Simulation summary

DFT-r2SCAN run on YLaSbSe (space group #10) finished: density = 6.027 g cm⁻³, average distance from each atom to its closest neighbor = 3.060 Å, unit cell dimension a = 7.527 Å, lattice constant b = 4.386 Å, c = 7.594 Å, ∠(a, c) of the conventional cell = 109.6 deg
DFT-PBEsol run on ZnCdMgTe3 (space group #1) finished: density = 5.108 g cm⁻³, average distance from each atom to its closest neighbor = 2.686 Å, unit cell dimension a = 7.729 Å, lattice constant b = 7.745 Å, c = 7.762 Å, average Te-site bond length (4 nearest neighbors) = 2.743 Å